First-principles data

Task: estimate the harmonic transition-state theory on rev-vdW-DF2 result for the reaction MoO(C2H5)F3* → MoO(C2H4)F3* + H* on Mo(110) (remark: this method missed its lab check on barriers).
Answer: log10 k_fwd (s⁻¹) at 200 °C 6.5, log10 k_fwd (s⁻¹) at 300 °C 7.6, log10 k_fwd (s⁻¹) at 400 °C 8.4 and log10 of the reverse rate constant in s⁻¹ at 300 °C, per site at unit coverages 0.6